Computed values

r2SCAN meta-GGA gives Cu<sub>4</sub>F<sub>8</sub>Rb (space group C2/m) a calculated band gap of the insulating spin channel of 3.91 eV.
r2SCAN+rVV10 gives Cs<sub>2</sub>Np<sub>2</sub>Se<sub>5</sub> (space group Cmce) a calculated band gap of the insulating spin channel of 1.31 eV.
r2SCAN+U gives O<sub>12</sub>Pu<sub>3</sub>Rb<sub>5</sub> (space group P-62m) a calculated band gap of the insulating spin channel of 2.12 eV.
r2SCAN+rVV10 gives CeRb<sub>2</sub>S<sub>6</sub>U<sub>2</sub> (space group C2/m) a calculated band gap of the insulating spin channel of 3.39 eV.
r2SCAN+rVV10 gives Rb3ThPu2S6 (space group C2/m) a calculated band gap of the insulating spin channel of 3.30 eV.
r2SCAN+U+rVV10 gives BrCa<sub>2</sub>NiO<sub>3</sub> (space group P4/nmm) a calculated band gap of the insulating spin channel of 1.92 eV.
r2SCAN meta-GGA predicts that Ag<sub>2</sub>CdO<sub>6</sub>Pu (space group R-3) has a calculated band gap of the insulating spin channel of 1.33 eV.
r2SCAN+rVV10 gives Br<sub>2</sub>Pu (space group P-3m1) a calculated band gap of the insulating spin channel of 4.39 eV.
r2SCAN+rVV10 predicts that Rb2Ce2DyS6 (space group C2/m) (remark: 4f levels left out) has a calculated band gap of the insulating spin channel of 2.42 eV.
r2SCAN meta-GGA predicts that Ba2ScRhO6 (space group Fm-3m) has a calculated band gap of the insulating spin channel of 2.57 eV.
r2SCAN meta-GGA gives Li3MnPdO6 (space group C2) a calculated band gap of the insulating spin channel of 2.32 eV.
r2SCAN meta-GGA gives Na2NiIO6 (space group C2/m) a calculated band gap of the insulating spin channel of 2.41 eV.
r2SCAN meta-GGA gives Ag<sub>2</sub>F<sub>8</sub>RbZn (space group P-1) a calculated band gap of the insulating spin channel of 1.60 eV.
r2SCAN+U predicts that Ba2La3Ti2Nb2O15 (space group P-3c1) has a calculated band gap of the insulating spin channel of 4.02 eV.
r2SCAN meta-GGA gives AlSe<sub>8</sub>V<sub>4</sub> (space group F-43m) a calculated band gap of the insulating spin channel of 1.06 eV.
r2SCAN meta-GGA gives KCuAm2S4 (space group Cmcm) a calculated band gap of the insulating spin channel of 2.38 eV.
r2SCAN meta-GGA predicts that AgMn<sub>2</sub>S<sub>4</sub> (space group Fd-3m) has a calculated band gap of the insulating spin channel of 0.85 eV.
r2SCAN meta-GGA gives Ba<sub>2</sub>O<sub>6</sub>RuSr (space group I4/m) a calculated band gap of the insulating spin channel of 1.13 eV.
r2SCAN meta-GGA predicts that Co<sub>8</sub>Fe<sub>4</sub>GaGe<sub>3</sub> (space group R-3m) has a calculated band gap of the insulating spin channel of 0.69 eV.
r2SCAN meta-GGA gives Ce<sub>4</sub>LiOS<sub>6</sub> (space group P6<sub>3</sub>mc) a calculated band gap of the insulating spin channel of 2.23 eV.
r2SCAN+U predicts that FMn<sub>4</sub>O<sub>7</sub> (space group P2<sub>1</sub>) has a calculated band gap of the insulating spin channel of 2.89 eV.
r2SCAN meta-GGA gives BaO<sub>6</sub>PtTa (space group P312) a calculated band gap of the insulating spin channel of 2.68 eV.
r2SCAN+U predicts that Ca<sub>7</sub>Fe<sub>2</sub>Mn<sub>6</sub>O<sub>24</sub>Sr (space group Amm2) has a calculated band gap of the insulating spin channel of 0.98 eV.
r2SCAN meta-GGA gives Ba3AcIr2O9 (space group P63/mmc) a calculated band gap of the insulating spin channel of 0.50 eV.
r2SCAN meta-GGA predicts that Li<sub>5</sub>O<sub>5</sub>Th (space group C2/m) has a calculated band gap of the insulating spin channel of 3.99 eV.
r2SCAN meta-GGA predicts that F<sub>7</sub>SrZn<sub>2</sub> (space group Cmmm) has a calculated band gap of the insulating spin channel of 6.20 eV.
r2SCAN meta-GGA gives CrLi<sub>2</sub>MnSe<sub>4</sub> (space group P2/m) a calculated band gap of the insulating spin channel of 1.60 eV.
r2SCAN+rVV10 gives Rb<sub>2</sub>ScSe<sub>4</sub>U (space group P2/m) a calculated band gap of the insulating spin channel of 2.22 eV.
r2SCAN+U predicts that Li2Cr2(HPO4)3(PO4) (space group P1) has a calculated band gap of the insulating spin channel of 4.11 eV.
r2SCAN meta-GGA predicts that Eu6NbO12 (space group R-3) has a calculated band gap of the insulating spin channel of 4.47 eV.
r2SCAN+U predicts that CuFeO<sub>8</sub>P<sub>2</sub> (space group P1) has a calculated band gap of the insulating spin channel of 2.69 eV.
r2SCAN+U gives CrMnO<sub>6</sub>Sr<sub>2</sub> (space group Fm-3m) a calculated band gap of the insulating spin channel of 1.41 eV.